Computed values

[GAM] As1 I6 Mn1 Tl1 (space group P312, trigonal), (11-20) face, 3.7 Å thin film: net spin moment = 0.56 μB/atom